Formula & Symmetry & System & Theory & Remark & Result \\
\hline
Cs$_{3}$Rb$_{6}$Tl$_{3}$Re$_{12}$Te$_{29}$Se & R3 & - & r2SCAN+rVV10 & - & volume per atom 36.0 Å^3/atom \\
inverse perovskite Sc$_{3}$InN & - & - & phonons alone in r2SCAN, at 300 K & - & electron MFP at 300 K from r²SCAN 9.8 nm \\
SmCuO3 & Pnma & - & r2SCAN+U with independent particles and r2SCAN+U's gap, where absorption reaches 1 per μm & - & E(α = 1 μm⁻¹) 0.75 eV \\
MgIr$_{2}$O$_{6}$ (magnesium iridium oxide) & P321 & - & r²SCAN & - & chroma in the L*a*b* color space 6; lightness index L* 59; a* (redness/greenness) 6; color coordinate b* 0.0; minimum principal-axis plasma energy ħω_p,min 0.78 eV; ω$_{p}$,mid/ω$_{p}$,max (principal values) 0.91 \\
Sc$_{4}$SnSb$_{3}$ (scandium tin antimonide) & Pm$\bar{3}$m & - & r²SCAN & - & total magnetic moment per atom 0.00 μ_B/atom \\
Sr$_{2}$HfO$_{4}$ (strontium hafnium oxide) & P4$_{2}$/ncm & - & r²SCAN & - & ρ 6.51 g/cm³; signed distance to the hull of all other phases (positive above) 11 meV per atom; cohesive energy 6.49 eV/atom \\
MgFe2PdO6 & R3 & (01-15) surface & r2SCAN+U & may be polar & surface energy σ 1.60 J/m2 \\
Ba$_{3}$Sn$_{2}$O$_{5}$S$_{2}$ & I2$_{1}$3 & - & r2SCAN+rVV10, averaged at 300 K & - & direction-averaged hole mass 3.33 m_0 \\
LiMg4Cd2Ga & I4/mcm & (110) surface & r²SCAN & - & surface energy σ 0.69 J/m2 \\
Ti$_{2}$Ta$_{2}$O$_{9}$ (titanium tantalum oxide) & C2/m & - & r²SCAN & - & total magnetic moment per atom 0.00 μ_B/atom \\
LuZrCdTl5 & P4/mmm & compare: mixture & RPBE & - & RPBE equilibrium volume 26.22 Å^3/atom; RPBE enthalpy of formation ΔH$_{f}$ at 0 K 0.003 eV/atom \\
barium orthogermanate & Pnma & - & r2SCANh & - & ε$_{s}$ 18.0 \\